Simulation summary

At the DD-RSH-CAM level, Rh on Zr's site in monoclinic ZrO2 in P21/c shows a shortest Rh–O bond length, q = -3 of 2.00 angstrom and a Rh off-site displacement, q = -3 of 0.90 angstrom.
According to hybrid DFT (HSE06), a Rh-for-Zn substitution (Rh_{Zn}) in wurtzite ZnO in P63mc, no. 186 has a shortest Rh–O bond length, q = +2 of 1.91 angstrom, a Rh off-site displacement, q = +2 of 0.33 angstrom, a shortest Rh–O bond length, q = +1 of 1.95 angstrom, a Rh off-site displacement, q = +1 of 0.25 angstrom, a shortest Rh–O bond length, q = 0 of 2.11 angstrom and a Rh off-site displacement, q = 0 of 0.01 angstrom.